Computed values

r2SCAN+D3(BJ) predicts that an Al-for-Zn substitution in monoclinic Ga2 Ti5 Zn1 (space group C2/m) (sublattice concentration 1/4) has a near-Fermi-level density of states (DOS, window half-width ≈ 0.4 eV) of 0.884 states/eV per atom.